{"compound": "IGZO", "system": "O knock-on, layered, Ga/Zn ordering, b < a < c, PKA with 2 Ga and 2 Zn nearest neighbours, 182 atoms at 0 K, fired in the [0.54 1 0.46] direction, 52° from the closest bond, track passing 1.1 Å from the In atom 4.6 Å ahead", "method": "r2SCAN molecular dynamics", "remark": "this method missed its lab check in oxides; may be off, as a trajectory didn't conserve energy well; may depend on the k-points and the cell's size; from the kinematics of one head-on collision with a free atom", "lowest H ion impact energy that can deliver the threshold recoil for any residual damage [eV]": 61.4, "lowest He ion impact energy that can deliver the threshold recoil for any residual damage [eV]": 21.4, "lowest B ion impact energy that can deliver the threshold recoil for any residual damage [eV]": 14.2, "lowest F ion impact energy that can deliver the threshold recoil for any residual damage [eV]": 13.8, "lowest Ar ion impact energy that can deliver the threshold recoil for any residual damage [eV]": 16.8, "lowest As ion impact energy that can deliver the threshold recoil for any residual damage [eV]": 23.6}
{"compound": "aluminum arsenide", "space_group": "F-43m", "system": "As knock-on, PKA coordinated by 4 Al, 144-atom supercell, 0 K, recoil direction [-0.2 -1 -0.57], 29° from the direction to a bonded neighbor, impact parameter 1.2 Å with the Al atom 2.1 Å ahead", "method": "r2SCAN molecular dynamics", "remark": "not checked against measurements; from the kinematics of one head-on collision with a free atom", "lowest H ion impact energy that can deliver the threshold recoil for any residual damage [eV]": 542, "lowest He ion impact energy that can deliver the threshold recoil for any residual damage [eV]": 147, "lowest B ion impact energy that can deliver the threshold recoil for any residual damage [eV]": 64.4, "lowest F ion impact energy that can deliver the threshold recoil for any residual damage [eV]": 44.0, "lowest Ar ion impact energy that can deliver the threshold recoil for any residual damage [eV]": 31.3, "lowest As ion impact energy that can deliver the threshold recoil for any residual damage [eV]": 28.4}